| crystal | space group | theory | result |
|---|---|---|---|
| MgZnO2 | C2/m | r2SCAN | a 9.946 angstrom; cell parameter along the b axis 2.999 angstrom; cell length c 5.183 angstrom; theoretical density 5.311 g cm⁻³; mean NN distance 2.107 angstrom; conventional unit cell angle β 100.1 deg |
| MnOs2Al3 | Cmmm | r2SCAN | formation energy per atom -0.48 eV/atom |